DD-r2SCAN run on ferroelectric orthorhombic HfO2, point defect Mg_Hf, spin state with total moment 1 μB for defect charge -1 and 0 μB for defect charge -2 (remark: one charge is never the lowest (negative U)) finished: mass-weighted displacement ΔQ between the charge states (-1/-2) = 3.16 amu^½ Å, largest displacement of an atom between the charge states (-1/-2) = 0.17 Å
DD-r2SCAN run on cubic diamond (C), point defect Zn_C, spin state with total moment 1 μB for defect charge -1 and 0 μB for defect charge -2 finished: mass-weighted displacement ΔQ between the charge states (-1/-2) = 0.59 amu^½ Å, largest displacement of an atom between the charge states (-1/-2) = 0.06 Å
HSE run on interstitial H near the interface of SiO2 on relaxed Si0.5Ge0.5(001), 8.6 Å deep in Si0.5Ge0.5 from interface 1, bonded to 2 Si in the +1 charge state and to 1 Si in the -1 state (remark: one site in one model; this method missed its lab check; includes rebonding) finished: mass-weighted displacement ΔQ between the charge states (+1/-1) = 6.2 amu^½ Å
HISS run on hafnon (HfSiO4), point defect Zn_Hf, N↑ − N↓ equivalent to 0 μB at q = 0 and 1 μB at q = -1, higher-lying local minimum at q = -1 (remark: one charge is never the lowest (negative U)) finished: mass-weighted displacement ΔQ between the charge states (0/-1) = 6.39 amu^½ Å, largest displacement of an atom between the charge states (0/-1) = 0.91 Å
HISS run on diamond-cubic Ge (Fd-3m), Ga on Ge's site next to In on Ge's site, net spin 1 μB at charge -1 and 0 μB at charge -2 (remark: the pair isn't bound at some charges) finished: mass-weighted displacement ΔQ between the charge states (-1/-2) = 2.19 amu^½ Å, largest displacement of an atom between the charge states (-1/-2) = 0.10 Å
HSE run on 2H-WSe2 (P6_3/mmc), point defect H_i, spin state with total moment 0 μB for defect charge +1 and 1 μB for defect charge 0 finished: mass-weighted displacement ΔQ between the charge states (+1/0) = 3.84 amu^½ Å, largest displacement of an atom between the charge states (+1/0) = 0.19 Å
DD-r2SCAN run on hexagonal La2O3, point defect C_O, spin state with total moment 2 μB for defect charge 0 and 1 μB for defect charge -1 finished: mass-weighted displacement ΔQ between the charge states (0/-1) = 2.45 amu^½ Å, largest displacement of an atom between the charge states (0/-1) = 0.08 Å
DD-r2SCAN run on 3C-SiC (F-43m), point defect W_Si, spin state with total moment 0 μB for defect charge +2 and 1 μB for defect charge +1 finished: mass-weighted displacement ΔQ between the charge states (+2/+1) = 0.59 amu^½ Å, largest displacement of an atom between the charge states (+2/+1) = 0.05 Å